| Compound | Functional | Length of the new ruthenium–hydrogen bond in the first reaction product [angstrom] | Mayer bond order of the first product's new ruthenium–hydrogen bond | Ru Hirshfeld charge (first product) [e] | Si-F bond length in the second product (bond formed by the reaction) [angstrom] | Mayer bond order of the new Si-F bond in the second product | Charge on the silicon centre in the second product by Hirshfeld partitioning [e] |
|---|---|---|---|---|---|---|---|
| the gas-phase ligand exchange RuH3(O)F + SiH4 → RuH4(O) + SiH3F | ωB97X-D3(BJ) | 1.58 | 0.90 | 0.48 | 1.61 | 1.06 | 0.43 |